- ordered Ga0.25Al0.75As [P-43m], -3% biaxial strain parallel to (001): PBEsol lowest q = 0 optical phonon frequency ν_opt (minus sign if imaginary) 72.45 cm-1, average lattice thermal conductivity at room temperature 39.93 W/(m K), κ_ph(300 K) perpendicular to the c axis 38.56 W/(m K), lattice thermal conductivity parallel to c (300 K) 42.65 W/(m K), average lattice thermal conductivity of the isotopically pure crystal at room temperature 40.31 W/(m K)
- TaRh2Ru [P4/mmm], in the TaRh2Ni lattice: rSCAN density of electronic states g(E) within roughly 0.2 eV on either side of the Fermi level 0.720 states/eV per atom, average Fermi velocity 5.075 10⁵ m/s
- sulvanite-type copper vanadium telluride: PET-OMAD-S+D3(BJ) (machine-learned potential) atomic volume 22.7 Å3/atom
- HfV5 [Cmmm]: HSE06 calculated bandgap energy 0.00 eV